| crystal | case | functional | remark | ΔE_diss(0 K) [eV] |
|---|---|---|---|---|
| gas-phase dissociation Co(CO)2(NO)(NMe3)⁻ (in loosely held pieces) → Co(CO)(NO)(NMe3)⁻ + CO | - | ωB97M-V//ωB97X-D3(BJ) | not checked against measurements; spin-contaminated | 1.15 |
| the gas-phase dissociation V(tBu)Cl3⁻ (rearranged) → VCl3 + tBu⁻ | - | ωB97M-V//ωB97X-D3(BJ) | not checked against measurements | 5.04 |
| gas-phase dissociation SbH(tBu)2⁻ → Sb(tBu)2⁻ + H | - | ωB97M-V//ωB97X-D3(BJ) | not checked against measurements; the ion is at best metastable | 1.26 |
| the gas-phase dissociation NiF(dmap)⁺ → NiF + dmap⁺ (rearranged) | dmap: 1-dimethylamino-2-propoxo | ωB97M-V//ωB97X-D3(BJ) | not checked against measurements | 0.38 |
| gas-phase dissociation Cu(thd)2⁻ → Cu(thd)⁻ + thd | thd: 2,2,6,6-tetramethyl-3,5-heptanedionato | ωB97M-V//ωB97X-D3(BJ) | not checked against measurements | 4.19 |
| gas-phase dissociation MgCp(SiH3)⁻ → MgCp⁻ + SiH3 | - | ωB97M-V//ωB97X-D3(BJ) | not checked against measurements | 1.79 |
| the gas-phase dissociation TiCl4(py)⁻ → TiCl3(py)⁻ + Cl | py: pyridine | ωB97M-V//ωB97X-D3(BJ) | not checked against measurements; far from the other functionals | 4.09 |
| gas-phase dissociation PdCpH⁻ → PdH⁻ + Cp | - | ωB97M-V//ωB97X-D3(BJ) | not checked against measurements | 2.48 |